Simulation summary

crystal; case; theory; remark; share of the named motion in the band [%]
OH-terminated α-cristobalite SiO2(101) with 4.9 single Si-OH groups per nm²; "band of the rock of CH3 bonded to Si (the highest in wavenumber of 3 such; 3 modes per cell) at the reacting site after the step Hf-O-H* + SiMe3(NMe2) → Hf-O-SiMe3* + HNMe2 (earlier: HfCl4 binds at O-H and loses Cl as HCl, then H2O replaces the grafted group's Cl with OH, releasing HCl (three times)), A_cell = 1.6 nm²"; r²SCAN+rVV10; the product may have lower forms; 65